First-principles data

formula; symmetry; system; lab value; functional; magnetic moment [μB/atom]
NaMnO₂; P1̄; -; -; DFT (LDA); 0.0
NaVS₂; C2/m; +3% biaxial strain parallel to (001); -; DFT-PBEsol; 0.0
MnCoNi₆; P4/mmm; shear strain of +1.5% between the [100] and [001] directions; -; DFT-PBE; 1.1
InCrO3; R3c; +2% biaxial strain in the (10-10) plane; -; DFT-PBE; 0.6
VAsBr; Cmmm; -; -; DFT-r2SCAN; 0.1
CrI₃; -; freestanding sheet; -; DFT-r2SCAN; 0.8
Sb₂V₂P₃Cl₃; Pmm2; P = 2 GPa; -; AM05; 0.3
Sr₃CuFe₂O₆; P4/mmm; -0.8% biaxial strain parallel to (001); -; DFT-PBEsol; 0.5
ZnVO₃; Cmcm; -; -; DFT-r2SCAN; 0.2
MnCl₂; -; freestanding sheet; -; WC; 1.7
MnCoPdNi; Pmmm; +1% biaxial strain parallel to (001); -; DFT-PBEsol; 1.4
EuBi₂O₄I; P4/mmm; -; -; DFT-PBE; 0.8
NbMnSi; P6̄2m; -; -; WC; 0.2
Fe₂CoNi₂; R3̄m; -; -; DFT-PBEsol; 1.6
α-FeSO₄; -; +2.4% uniaxial strain parallel to [100]; -; DFT-PBE; 0.7
Mn₄HgPb; P6̄m2; +2.4% biaxial strain parallel to (101̄0); -; DFT-PBEsol; 0.0
Pd3Ni5; Pm; +2.4% biaxial strain in the (001) plane; -; DFT (LDA); 0.5
Cu₂Co₂AsSb; P4mm; -; -; DFT-PBE; 0.1
NiAs-type CrSb; P6₃/mmc; -; -; DFT-PBE; 1.4
Fe2Co4PbSi; R-3m; +1% biaxial strain in the (0001) plane; -; DFT-PBEsol; 1.2
CoPt₂Ni; Cm; -1% uniaxial strain parallel to [100]; -; DFT-PBE; 0.8
GdGa₃O₆; Cm; +2.4% biaxial strain parallel to (001); -; DFT-PBE; 0.7
L10 FePd; -; -; FePd (disordered fcc, Fm-3m): saturation moment per atom = 1.5 μB (298 K, atomically disordered); r2SCAN+rVV10; 1.7
Co₂Pd; Immm; +3% biaxial strain parallel to (001); -; DFT-r2SCAN; 1.4
Nb2CrN3; P-6m2; -; -; rSCAN; 0.5
HgMnFeO4; Pc; -; -; PBE+U; 0.0
CoCu₃Al₃; R3m; (0001) plane strained biaxially by +2.4%, remaining dimensions unchanged; -; DFT (LDA); 0.1
FeGeO₃ clinopyroxene; C2/c; -; -; DFT-r2SCAN; 0.0
FeLa₂BiO₆; R3̄; -0.8% uniaxial strain parallel to [11̄00]; -; DFT-r2SCAN; 0.5
CoMn₃B₂; Fmm2; -; -; DFT-PBE; 0.5
CoNi2Cu; C2/m; +2% biaxial strain in the (001) plane; -; DFT-PBE; 0.7
Mn₆PtNi₅; P2/m; -; -; DFT-PBEsol; 2.2